compound & symmetry & case & functional & remark & result & observed \\
\hline
MgCd$_{2}$ZnTe$_{4}$ & #1 & $\mathrm{Ag_{Mg}}$ defect, 1 in every 4 substituted & DFT-r2SCAN & - & lattice parameter a 6.429 angstrom; unit cell dimension b 7.829 angstrom; length of lattice vector c 11.98 angstrom; average distance from the dopant site to its 4 nearest neighbors 2.769 angstrom; volumetric strain based on volume per atom -0.499 % & - \\
CdSb$_{2}$Se$_{4}$ & #12 & $\mathrm{Hf_{Sb}}$ defect, 1 in every 12 substituted & r2SCAN+D3(BJ) & - & lattice parameter a 13.39 angstrom; unit cell dimension b 4.070 angstrom; length of lattice vector c 7.202 angstrom; average distance from the dopant site to its 6 nearest neighbors 2.712 angstrom; volumetric strain based on volume per atom -2.849 % & - \\
zincblende CdTe & #216 & $\mathrm{Fe_{Cd}}$ defect, 1 in every 16 substituted & DFT-r2SCAN & - & lattice parameter a 6.527 angstrom; average distance from the dopant site to its 4 nearest neighbors 2.657 angstrom; volumetric strain based on volume per atom -1.371 % & - \\
LaAgGeTe$_{3}$ & #11 & - & DFT-r2SCAN & - & lattice parameter a 8.843 angstrom; unit cell dimension b 4.329 angstrom; length of lattice vector c 9.687 angstrom & - \\
Nb2C & P-3m1 & Y substituting for Nb, 1 in 18 & DFT-r2SCAN & - & lattice parameter a 3.155 angstrom; length of lattice vector c 5.015 angstrom; average distance from the dopant site to its 3 nearest neighbors 2.379 angstrom; volumetric strain based on volume per atom 2.076 % & - \\
Ti3AgCu4 & Pmm2 & - & DFT-r2SCAN & - & lattice parameter a 2.651 angstrom; unit cell dimension b 8.982 angstrom; length of lattice vector c 4.735 angstrom & - \\
NpNi2Ge2 & I4/mmm & - & DFT-PBEsol & not the ground state & lattice parameter a 3.985 angstrom; length of lattice vector c 9.794 angstrom; mass density 10.67 g/cc; nearest-neighbor distance averaged over all atoms 2.480 angstrom; smallest interatomic separation 2.331 angstrom & c = 9.556 Å (ThCr2Si2 type) \\
MgRhCuSn & #216 & $\mathrm{In_{Sn}}$ defect, 25% In doping & DFT-r2SCAN & - & lattice parameter a 6.306 angstrom; average distance from the dopant site to its 8 nearest neighbors 2.747 angstrom; volumetric strain based on volume per atom -0.077 % & - \\